With r2SCAN, we obtain for antipolar orthorhombic (Pbca) Hf$_{0.5}$Zr$_{0.5}$O$_2$ doped with 6.25 cat.% Gd, charge-compensated by oxygen vacancies on 1.56% of the O sites (polar-phase (111) in-plane lattice, ε$_∥$ = +3%, this phase in its lowest-energy epitaxial orientation, single quasirandom Hf$_{15}$Zr$_{15}$Gd$_2$O$_{63}$ supercell) (remark: not checked against measurements) a shortest edge of the pseudocubic cell of 5.143 Å, a middle edge of the pseudocubic cell of 5.146 Å and a longest edge of the pseudocubic cell of 5.323 Å.

Calculations on Pca2₁ Hf$_{0.5}$Zr$_{0.5}$O$_2$ with 3.12% Ca on cation sites, compensated by vacancies on 1.56% of O sites (polar-phase (111) in-plane lattice, ε$_∥$ = +3%, this phase in its lowest-energy epitaxial orientation, single quasirandom Zr$_{16}$Hf$_{15}$CaO$_{63}$ supercell) with r2SCAN (remark: not checked against measurements) yield a shortest edge of the pseudocubic cell of 5.123 Å, a middle edge of the pseudocubic cell of 5.141 Å and a longest edge of the pseudocubic cell of 5.336 Å.